Computed values

Task: estimate the DFT (PBE) result for ordered Mg2InSb0.5As0.5 (P4/mmm, no. 123) (in the Li4In2SbAs lattice).
Answer: calculated VBM–CBM gap 0.0 eV

Q: What does HSE06 hybrid DFT give for a nanosheet of SnBiSbSe4?
A: The calculated Eg^dir is 1.047 eV.

Q: What does GW (G₀W₀@PBE) give for perovskite-type RbNbO3 (Amm2)?
A: The calculated VBM–CBM gap is 3.5 eV.

Task: estimate the PBE+U result for PbV3O7 (P21/m).
Answer: cell volume per atom 12 Å³/atom

Task: estimate the DFT (PBE) result for anatase-type tin dioxide.
Answer: lowest zone-center optical phonon frequency (negative if imaginary) 141.6 cm-1, direction-averaged optical dielectric constant 4.302 and isotropically averaged refractive index n(λ → ∞) 2.074
Experiment gives SnO2 (P42/mnm) an electronic permittivity of 4.1 (approximate value) and a refractive index of 2.1.

Task: estimate the DFT (PBE) result for lanthanum tantalate (P-4m2, no. 115).
Answer: formation energy -2.9 eV atom⁻¹

Task: estimate the HSE06 hybrid DFT result for beta-silicon nitride (P63 starting geometry) (remark: doubtful: it includes the strain energy of another functional's geometry).
Answer: total energy with respect to the P63/m structure -0.01 meV atom⁻¹

Q: What does SevenNet-0 (machine-learned potential) give for MgHg3Zn4S8 (Pm)?
A: The lowest zone-center optical phonon frequency (negative if imaginary) is 27.00 cm-1.

Q: What does MACE-MPA-0 (machine-learned potential) give for CdHgSSe (P3m1) (+1% biaxial strain in the (0001) plane)?
A: The cell volume per atom is 29 Å³/atom.

Q: What does r2SCAN meta-GGA give for InAlTe3 (P6_3/mmc, no. 194) (remark: doubtful)?
A: The DOS near EF (about ±0.2 eV) is 0.055 states/eV per atom.

Task: estimate the revTPSS result for TlAl2CAs (P4mm, no. 99) (+3% equibiaxial strain in (001)).
Answer: elastic strain energy 13.16 meV atom⁻¹ and average in-plane normal stress (+ tensile, − compressive) 3.362 GPa

Q: What does WC give for RbOs2O6 (Fd-3m) (-2.25% biaxial strain in the (001) plane, other dimensions held)?
A: The DOS near EF (about ±0.4 eV) is 0.579 states/eV per atom.

Q: What does DFT (PBE) give for TaNbO5 (Imma)?
A: The cell volume per atom is 14 Å³/atom.

Task: estimate the DFT (PBE) result for CuPt-type GaAs0.5Sb0.5.
Answer: cell volume per atom 27 Å³/atom

Q: What does MACE-MPA-0 (machine-learned potential) give for Ge2As2Te5 (P3m1, no. 156) (P3m1 ordering, 29% unlike pairs) (remark: doubtful: it includes the strain energy of another functional's geometry)?
A: The formation energy is -0.1 eV atom⁻¹.

Q: What does DFT (PBE) give for ordered Mg0.5Zn0.5O (P3m1, no. 156) (-1% uniaxial deformation along [0001])?
A: The elastic strain energy is 0.490 meV atom⁻¹ and the uniaxial stress (tension positive) is -1.119 GPa.